Calculated properties

ordered Cs0.5Rb0.5Cd0.5Hg0.5Sb (P3m1, no. 156), neutral Rb monovacancy (V_Rb), 24-atom cell; vdW-DF-cx (remark: doubtful); total spin magnetic moment of the cell: 0.280 μ_B; maximum spin magnetic moment on a single atom: 0.046 μ_B
eulytine-type Bi4Ge3O12, Si at the Bi position (Si_Bi), 1 in 8; r²SCAN; total spin magnetic moment of the cell: 1 μ_B; maximum spin magnetic moment on a single atom: 0.165 μ_B
Hf2TiNbN4 (R3m), (11-20) surface, 4.7 Å film; r²SCAN; DOS within ~0.2 eV of E_F: 0.415 states/eV per atom
kaliochalcite (KH3Cu2S2O10), Au at the Cu position (Au_Cu), 1 in 4; GGA-PBEsol (remark: doubtful: a missing or small moment may come from starting with too little spin, or none); total spin magnetic moment of the cell: 2 μ_B
ordered In0.8Ga0.2P0.8Sb0.2 (Imm2, no. 44), (010)-oriented surface, 4.2 Å film; PET-OMat-S+D3(BJ) (machine-learned potential); surface energy γ: 0.6 J/m2
AlN, Mn at the Al position (Mn_Al), 1 in 36; r2SCAN+rVV10; theoretical width of the largest electronic gap close to E_F: 1.887 eV; theoretical HOMO-LUMO energy gap ΔE_HL: 0.511 eV; vs experiment: undoped AlN (wurtzite, P63mc): band gap = 6.2 eV (300 K, direct)
Al2InGa3As2Sb4 (C2, no. 5); r2SCAN+D3(BJ)-ATM+SOC; DOS within ~0.4 eV of E_F: 0.355 states/eV per atom
K6AsBi (P-6m2); r²SCAN; volume per atom: 41 Å3/atom